OH-terminated α-cristobalite SiO2(101), 4.9 single SiOH/nm², reaction OH* + EtSH → SEt* + H2O (surface group's replacement), cell cross-section 1.63 nm² parallel to the surface
functional: transition-state theory on HSE06-D3(BJ)//r2SCAN+rVV10
remark: not checked against measurements
log10 of the number of barrier crossings per second per free site from the gas at 1 Torr, 100 °C: -12.3
log10 of the number of barrier crossings per second per free site from the gas at 1 Torr, 200 °C: -9.6
log10 of the number of barrier crossings per second per free site from the gas at 1 Torr, 300 °C: -7.9
log10 of the number of barrier crossings per second per free site from the gas at 1 Torr, 400 °C: -6.6
log k (base 10, s⁻¹) referenced to the adsorbed state, T = 100 °C: -8.9
log k (base 10, s⁻¹) referenced to the adsorbed state, T = 200 °C: -4.5

N dangling bond (backed by three Ga) near the interface of HfO2 on GaN(0001), 1.1 Å into the GaN from interface 2, the N face, (000-1), of GaN against HfO2, total charge 0, reaction: N• + H2 → N-H + H
functional: RPBE
remark: one path at one site in one model; the start is hardly a minimum; the released atom ends up bonded, not free; no saddle lies above both ends; not checked against measurements
forward activation energy: 0.00 eV